Simulation summary

dissociation of adsorbed BI3 into adsorbed BI2 and I on Mo(111) / r2SCAN+rVV10//rev-vdW-DF2 (remark: the same calculation in rev-vdW-DF2 missed its lab check; no saddle was found on the path; a reactant or product has no intact minimum; further bonds break past the saddle; the top lies below the separated reactants or products) / barrier along the proposed path, relative to the adsorbed reactant -0.02 eV / E_max(proposed path) − E(gas-phase reactant) -2.92 eV